Computed values

Formula, Space group, Theory, Result
Ru2ZnAl3, P4/mmm, DFT-r2SCAN, free-carrier plasma energy without interband screening 5.10 eV; minimum Drude plasma frequency over polarization directions 4.20 eV; lowest plasmon excitation energy 19.61 eV; solar-weighted absorptance of an optically thick sample 46 %; daylight transmittance of a 10 nm film 26 %; spectral width of the hyperbolic regime 0.00 eV
YAg5Cl8, I-4, DFT-r2SCAN, electric field gradient Vzz at Y 6.57 ×10²¹ V/m²; Y-site field-gradient asymmetry parameter 0.00
LaPt2Sb2, "P4/nmm, no. 129", DFT-r2SCAN, DOS at the Fermi level 0.30 per eV per atom
SrPtGe3, "I4mm, no. 107", DFT-r2SCAN, shear modulus G 38.8 GPa; Young modulus 102 GPa; transverse contraction ratio 0.31; mass per unit volume 8.07 g cm⁻³; bulk modulus 89.1 GPa; elastic anisotropy (universal index) 0.04